Calculated properties

PW91 predicts that the (11-20) surface of MgCd2ZnS4 (P3m1) (4.0 Å film) has an electron affinity of 3.32 eV.

PBEsol gives a two-dimensional crystal of ordered GeSe0.5S0.5 an electron affinity of 3.48 eV.

revPBE predicts that GaAlNAs(11-20) surface (R3m, rhombohedral) (slab thickness = 3.5 Å) has an electron affinity of 3.00 eV.

PBE gives the (11-20) surface of PbCdSTe (R3m) (4.3 Å film) an electron affinity of 3.11 eV.

PBE predicts that a two-dimensional crystal of WSSe (Cm, monoclinic) (thickness 1 layer) has an electron affinity of 3.60 eV.

PBE predicts that orthorhombic SrSnO3(001) surface (Pnma, orthorhombic) (slab thickness = 5.8 Å) has an electron affinity of 3.32 eV.

HSE06@PBE predicts that monoclinic HfO2(001) surface (slab thickness = 7.9 Å) has an electron affinity of 2.33 eV. In the lab, HfO2 (phase not stated) shows an electron affinity of 2.5 eV.

PBE predicts that ordered Ge0.5Si0.5O2(110) surface (C222_1, orthorhombic) (slab thickness = 10.2 Å) has an electron affinity of 4.52 eV.

HSE06 predicts that a two-dimensional crystal of Na2ReI3Br3 has an electron affinity of 4.61 eV.

HSE06 gives a sheet of Hf2SnS6 an electron affinity of 5.13 eV.

LDA gives K4ZnP2(11-20) surface (R-3m, rhombohedral) (slab thickness = 8.5 Å) an electron affinity of 2.81 eV.

PBEsol predicts that KNaSe(110) surface (F-43m, cubic) (slab thickness = 5.2 Å) has an electron affinity of 1.68 eV.

r2SCAN gives PdSeS(100) surface (Pca2_1, orthorhombic) (slab thickness = 8.7 Å) an electron affinity of 4.73 eV.

PBEsol gives ordered MgS0.5Se0.5(11-20) surface (R-3m, rhombohedral) (slab thickness = 3.8 Å) an electron affinity of 3.47 eV.

revPBE+D3(BJ) gives a two-dimensional crystal of β-PbO (Pbcm, orthorhombic) (2 ML) an electron affinity of 2.33 eV.

optB88-vdW gives a two-dimensional crystal of GeHfO3 an electron affinity of 2.57 eV.

PBE+rVV10L gives a two-dimensional crystal of HfSSe (P3m1, trigonal) (4 ML) an electron affinity of 5.13 eV.

PBE predicts that MgNb2O6(100) surface (P-42_1m, tetragonal) (slab thickness = 9.5 Å) has an electron affinity of 4.64 eV.

r2SCAN+D3(BJ) predicts that ordered GaP0.5As0.25Sb0.25(11-20) surface (R3m, rhombohedral) (slab thickness = 10.2 Å) has an electron affinity of 4.15 eV.

PBEsol predicts that Ge4Si3C(11-20) surface (P3m1, trigonal) (slab thickness = 3.7 Å) has an electron affinity of 4.20 eV.

LDA gives a sheet of Pb3GeS4 (remark: doubtful) an electron affinity of 2.90 eV.

PBEsol+D3(BJ) predicts that Al2NP(11-20) surface (R3m, rhombohedral) (slab thickness = 3.4 Å) has an electron affinity of 3.27 eV.

LDA predicts that a two-dimensional crystal of Sb2Se3 has an electron affinity of 4.63 eV.

PBE predicts that the (11-20) surface of InGa2AsSb2 (P3m1) (8.8 Å film) has an electron affinity of 3.95 eV.